DFT results

Compound  Space group  Case  Functional  Remark  Result
GaAs  F-43m, No. 216  Al substituting for Ga at the (110) antiphase boundary, after sliding sideways from the ideal structure, charge 0  r²SCAN (VASP)  -  Q_Bader(Al), site nearest the fault plane 1.9 e; distance from Al on the site closest to the fault plane to its nearest As neighbor 2.449 Å; off-center displacement of Al at the site closest to the fault plane 0.07 Å; aluminum Bader net charge away from the fault (bulk-like site) 2.0 e; shortest Al–As bond length far from the fault 2.449 Å; Al off-site displacement (far from the fault plane) 0.00 Å
layered hexagonal GaN alloyed with Zn and Nb (8.33% and 4.17% of the cation sublattice, respectively), flat layers imposed  -  stress-free, one quasi-random Ga42Zn4Nb2N48 cell  HSE06 on r²SCAN+rVV10 geometries  this method missed its lab check  calculated energy gap (counting any defect levels) 2.6 eV
the gas-phase ion-pair formation e⁻ + La(SH)2 → La(SH)⁺ + SH⁻ + e⁻  -  -  r²SCAN-D4//ωB97X-D3(BJ)  not checked against measurements  thermochemical threshold at 0 K 7.18 eV
(Al, F) co-doped rutile TiO₂ with 1 Al replacing Ti and 1 F replacing O in 8 formula units  -  lowest arrangement found, (101) film clamped to the lattice of MoO2, space group P1, the ideal rutile cell's axes  DFT-LDA  not checked against measurements; functionals disagree on how polar it is; for one orientation of the dopants; undoped rutile TiO2 comes out much too soft; includes local shifts around the defects  average polar shift of Ti in the a direction 0.003 Å; average polar displacement of Ti along b 0.046 Å; mean Ti polar displacement along the c axis 0.069 Å
gas-phase reaction Ge(NEt2)4 → Ge(NHEt)(NEt2)3 + C2H4  -  -  transition-state theory on r²SCAN-D4//PBE0-D3(BJ)  not checked against measurements  base-10 logarithm of the high-pressure limiting rate constant (in s⁻¹) at 200 °C -15.7; base-10 logarithm of the high-pressure limiting rate constant (in s⁻¹) at 300 °C -10.7; base-10 logarithm of the high-pressure limiting rate constant (in s⁻¹) at 400 °C -7.1
Sc/F co-substituted polar orthorhombic ZrO₂, Sc at 6.25% of the cation sublattice and F at 3.12% of the anion sublattice  -  stress-free, one quasi-random Zr30Sc2O62F2 cell, uniform polarization reversal with oxygen crossing the cation planes, through Pbcm  r²SCAN+rVV10  -  mean displacement of the anion sublattice relative to the cation sublattice 0.700 Å; effective charge per anion over the polarisation reversal path -1.95 e
electron-impact ion-pair formation from gas-phase VOBr giving VBr⁺ and O⁻  -  -  CCSD(T)//ωB97X-D3(BJ)  not checked against measurements; some of this molecule's thresholds have a large triples correction  thermochemical threshold at 0 K 12.74 eV
Si₃Ge in the P-4m2 structure with 2.08% substitution of Ge by Sb (2.5×10²⁰ cm⁻³)  -  ordered alloy, periodic array of neutral dopants, at the undoped r2SCAN lattice  r2SCAN meta-GGA  the same calculation in HSE06 missed its lab check  relative SOC correction to m_opt for the undoped host with rigid bands at the same electron concentration n 0.0 %
regular Si–Si pair bond in the near-interface region of SiO₂ on Si(001)  -  0.2 Å into the amorphous SiO2 from interface 2, total charge 0, reaction: Si-Si + H2 → Si-H + H-Si  HISS  one path at one site in one model; not checked against measurements  IS energy referenced to the separated reactants, neutral site and gas-phase H₂ 0.36 eV; formation energy of the final state from the neutral site and gas-phase H₂ 0.65 eV
Ni at the Σ9 (114)[1-10] symmetric tilt grain boundary in bcc W  -  one solute atom per 0.85 nm²  RPBE  only its sign in r2SCAN was checked against measurements  Rice-Wang change in cleavage work per impurity atom (negative when embrittling), impurity left in place on cleavage -0.56 eV
polar orthorhombic ZrO₂ (space group 29) with cation-site Y at 6.25% and compensating O vacancies on 1.56% of the O sublattice  -  clamped to the polar phase's (111) plane at -2% biaxial strain, in its own lowest orientation, one quasi-random Zr30Y2O63 cell  r²SCAN+rVV10  -  effective number of nearest neighbors of Y 6.4; average bond length of Y 2.244 Å; effective number of nearest neighbors of Zr 6.7; average bond length of Zr 2.131 Å; effective number of nearest neighbors of O 3.4; average bond length of O 2.134 Å
cubic Y₂O₃  -  yttrium vacancy, charge +1, spin 1, on the Y site with 6 O at a mean 2.28 Å, about C1 symmetry, nucleus: O with 1 O at 1.32 Å and 2 Y at 2.58 to 2.62 Å, 3.84 Å from the atom with the most spin, mean of 2 alike  r²SCAN on HSE06 geometries  the state is in doubt  spin density integrated over the atom's Voronoi cell 0.468 electrons
wurtzite Al0.75Sc0.25N with Y on 2.08% of the cation sites  -  stress-free, one quasi-random Al35Sc12YN48 cell  DFT-LDA  -  static dielectric constant perpendicular to c at fixed strain 9.58; κ33 (static, fixed strain) 12.82
alpha-quartz SiO2  P3221  B on Si's site next to interstitial H, charge +1, spin 1/2, about C1 symmetry, nucleus: Si with 4 O at 1.59 to 1.71 Å, 1.71 Å from the atom with the most spin  r²SCAN on HSE06 geometries  HSE06, which gave the structure, may spread the hole too far  spin density integrated over the atom's Voronoi cell -0.009 electrons
reaction Co(tmeda)Cl2(g) + 4 SiH3Cl(g) → CoSi2(s) + tmeda(g) + 2 SiHCl3(g) + 5 H2(g)  -  tmeda: tetramethylethylenediamine  r²SCAN+rVV10//rev-vdW-DF2  this method missed its lab check, putting depositions too far uphill  ZPE-uncorrected reaction energy (electronic energies only) -2.06 eV; ΔrG at 200 °C, pi = 1 bar for every gas -3.60 eV; ΔrG at 300 °C, pi = 1 bar for every gas -3.87 eV; ΔrG at 400 °C, pi = 1 bar for every gas -4.15 eV
WC-type TaN  -  vacancy-assisted diffusion of substitutional gallium on tantalum sites, path: the lowest for long-range travel within one plane  DFT (PBEsol)  a rival form or path lies close; a doubtful electronic state; not checked against measurements  Em(ΔV/V0 = -1.5%, hydrostatic strain) 3.229 eV; Em(ΔV/V0 = +1.5%, hydrostatic strain) 2.975 eV; activation energy for migration under -2% biaxial strain in the (001) plane 3.268 eV; activation energy for migration under +2% biaxial strain in the (001) plane 2.861 eV; minimum hopping barrier among orientations at ε = -1% under uniaxial stress σ ∥ [100] 3.114 eV; minimum hopping barrier among orientations at ε = +1% under uniaxial stress σ ∥ [100] 3.061 eV
P21/c monoclinic phase of Hf₀.₅Zr₀.₅O₂ with Ge dopants occupying 6.25% of cation sites  -  clamped to the polar phase's (111) plane at +1% biaxial strain, in its own lowest orientation, one quasi-random Hf15Zr15Ge2O64 cell  r²SCAN+rVV10  the monoclinic phase is strongly distorted  effective number of nearest neighbors of Ge 5.1; average bond length of Ge 1.900 Å; effective number of nearest neighbors of Hf 6.1; average bond length of Hf 2.115 Å; effective number of nearest neighbors of Zr 6.0; average bond length of Zr 2.118 Å
aqueous cleavage of the Si-N bond of Si(SiH3)(NH2)2-NHSiH3 (a cluster model of silicon-rich nitride) by HF2⁻  -  3 further explicit waters, etchant at 1 mol/L, associative path  ωB97M-V/SMD//B3LYP-D4  this method missed its lab check  relative Gibbs energy of the pre-reactive complex (25 °C, separated reactants as zero) 30.0 kJ/mol; relative Gibbs energy of TS1 (Si-F formation, 25 °C, separated reactants taken as zero) 31.9 kJ/mol; ΔG for forming the first intermediate, an adduct, from the separate reactants at 25 °C -34.0 kJ/mol; Gibbs energy at 25 °C of the second transition state, where the silicon–fluorine bond forms, referenced to infinitely separated reactants 23.8 kJ/mol; ΔG of the second intermediate vs. separated reactants (adduct, 25 °C) -1.9 kJ/mol; Gibbs energy ΔG of transition state 3 (hydrogen transfer step) with respect to infinitely separated reactants at 25 °C 24.1 kJ/mol
bare TiN(100)  -  reaction RuO4 → RuO3* + O* at a full inhibitor layer of CF3COOH (bound by CF3COOH → C2O2F3* + ½ H2; 5.6 per nm²), less one molecule per cell,, 1.78 nm² cell  rev-vdW-DF2//r²SCAN+rVV10  not checked against measurements  energy of the transition state with respect to the separated reactants -2.35 eV; activation barrier relative to the adsorbed state 0.99 eV; transition-state energy difference between the inhibited and uninhibited surfaces (inhibited − uninhibited, each at its best site) 3.27 eV; E(adsorbed products) − E(separated reactants) -2.58 eV
PSG with a 1:8 P:Si atomic ratio (modeled as Si₃₂P₄O₇₄)  -  reaction Si-O + HCl → Si-Cl + H-O of one molecule with one Si-O bond, at one 1.63 Å bond picked for a low transition state, with the attacked Si bonded to 4 O, and the leaving O to 2 Si at an angle of 137° to the bond, at the transition state  r²SCAN+rVV10  the glass is a bond-switching model; the highest of 2 saddles  Bader charge on Si at the site of attack 3.17 e; atoms-in-molecules (AIM) net charge of the leaving oxygen -1.46 e; Bader charge of the molecule-derived Cl -0.74 e; partial charge (Bader) on the transferred H 0.66 e
gas-phase dissociative electron attachment e⁻ + AlMe2(OMe) → AlMe2⁻ + OCH3  -  -  ωB97M-V//ωB97X-D3(BJ)  not checked against measurements  thermochemical threshold at 0 K 4.11 eV
gas-phase ligand-exchange intermediate (reactants InCl₃ + AlH₃, products InHCl₂ + AlH₂Cl)  -  singlet, with both the old and the new bonds  PBE0-D3(BJ)//ωB97X-D3(BJ)  not checked against measurements  relative enthalpy ΔH at 298 K (isolated reactants taken as zero) -141.5 kJ/mol
Cl⁻-induced Zr–O bond scission in the ZrO₂ model cluster Zr(OH)₃-OZr(OH)₃ in water  -  3 further explicit waters, etchant at 1 mol/L, a path on which the metal first binds the new group  PBE0-D3(BJ)/SMD//B3LYP-D4  this method missed its lab check; the change with temperature is unreliable; the metal has fewer neighbors than in many solids, so may react far more easily than its film; the metal may hold too few waters; ωB97M-V's barriers on metals are below measured ones; forms with a further bridge, which can be much lower, were left out  log₁₀(k_TST/s⁻¹) per bond (80 °C, [etchant] = 1 M) 6.1
otherwise H-covered Si(001)-2×1  -  reaction BH3(g) → BH2* + H* (dissociative adsorption; BH2 goes to the Ge atom and H to the Si atom) at the two atoms of one dimer (bare Si and bare Ge), 2.36 nm² cell  HSE06-D3(BJ)//r²SCAN+rVV10  r2SCAN+rVV10 missed its lab check on barriers  Ea from the adsorbed state 0.07 eV; ETS − E(separated reactants) -1.91 eV
gas-phase dissociation Hf(NMe2)(OMe) → Hf(NMe2) + OCH3  -  -  B2GP-PLYP-D3(BJ)//ωB97X-D3(BJ)  not checked against measurements  bond cleavage energy at 0 K 5.26 eV
low-density amorphous InGaZnO₄ (5.53 g/cm³)  -  O atom (neighbours Ga at 1.85 Å (which has 3 O), Zn at 2.04 Å (5 O), Zn at 2.06 Å (4 O), Zn at 2.09 Å (4 O); 2.77 Å from the defect) at an O vacancy (charge +1; the missing O was bonded to 2 In and 1 Ga; nearest metals Ga at 1.9 Å, In at 1.9 Å, In at 2.5 Å, Zn at 3.2 Å and In at 3.5 Å)  r2SCAN meta-GGA  a learned potential made the glass; this form is never the stable one in HSE06  s contribution to the local spin moment in the PAW sphere 0.006 electrons; p contribution to the atom's net spin in its projector augmented-wave (PAW) sphere 0.067 electrons
monoclinic HfO₂  P2₁/c, No. 14  pair made of an interstitial nitrogen atom and an interstitial nitrogen atom, charge +1, spin 1/2, about C1 symmetry, nucleus: O with 3 Hf at 2.04 to 2.12 Å, 2.53 Å from the atom with the most spin  r²SCAN on HSE06 geometries  this charge is never the stable one; the sign means little, as η is near 1  CQ(¹⁷O) -0.81 MHz
Mo(110) + adatom  -  reaction Mo(hfac)3* → Mo(hfac)3(g) at the added Mo atom (originally bonded to 4 Mo), 1.75 nm² cell  r²SCAN+rVV10  not checked against measurements; a state may be metastable; crowded by its periodic images  E_des of the etch product 9.19 eV
reaction CoCl(OH)⁺(g) → Co(OH)⁺(g) + Cl(g)  -  -  ωB97M-V//ωB97X-D3(BJ)  not checked against measurements  dissociation energy at 0 K 2.31 eV
4H-SiC  -  interstitial rhodium atom, in its lowest form at each charge  HSE06 hybrid DFT  not checked against measurements  transition level ε(−1/0) measured from the VBM 1.65 eV; pressure coefficient of the (0/-1) charge transition level with respect to the valence band edge -6 meV/GPa; pressure coefficient of EC − ε(0/-1) 9 meV/GPa
clean TiN(100) versus amorphous SiO₂ with a surface OH density of 4.1 per nm²  -  initial uptake of RuO4 after the inhibitor N,N-dimethylaniline (100 Pa; a full layer wherever it stays), precursor at 10 Pa  transition-state theory on rev-vdW-DF2//r²SCAN+rVV10 (no better than guessing on published processes)  this method missed its lab check on sticking probabilities; first steps on ideal surfaces, not a film's selectivity; one patch of a glass that a learned potential made; the limits are for a further step that takes 1 s or no time; the slab has a lower form; this approach missed its lab check on selectivity  lower bound on log₁₀(r_TiN(100)/r_SiO₂) at 150 °C 12.2; lower bound on log₁₀(r_TiN(100)/r_SiO₂) at 250 °C 10.7; lower bound on log₁₀(r_TiN(100)/r_SiO₂) at 350 °C 9.6; upper limit of log10 of the uptake rate on TiN(100) over that on SiO₂ at 150 °C 24.7; upper limit of log10 of the uptake rate on TiN(100) over that on SiO₂ at 250 °C 23.1; upper limit of log10 of the uptake rate on TiN(100) over that on SiO₂ at 350 °C 21.9
AlN  -  pair made of a nitrogen interstitial and a nitrogen interstitial, charge +2  r2SCAN meta-GGA  -  N Bader charge averaged over 2 atoms located 0.6 Å from the center of the defect -0.41 e; QTAIM charge of a single N atom 1.7 Å away from the defect centre -1.36 e; QTAIM charge of a single N atom 1.8 Å away from the defect centre -1.30 e; QTAIM charge of a single Al atom 2.0 Å away from the defect centre 2.38 e; QTAIM charge of a single Al atom 2.3 Å away from the defect centre 2.39 e; Al Bader charge averaged over 2 atoms located 2.7 Å from the center of the defect 2.40 e